Simulation summary

In2TeS [Pmn21], (100) surface, 6.3 Å film / PBEsol / mean distance to the nearest neighbour: 2.596 Å / distance between the film's outermost nuclei: 4.814 Å / shortest distance between two atoms: 2.373 Å
In3PAsSb [Imm2, no. 44], (010) surface plane, 6.6 Å film / TPSS (remark: doubtful: it includes the strain energy of another functional's geometry) / surface energy: 0.4 J/m2